First-principles data

CaHfSi2O7 [C2, #5] by PBEsol -> static k value 11.6
YZr2 [R-3m, #166] by rSCAN -> heat of formation 0.11 eV per atom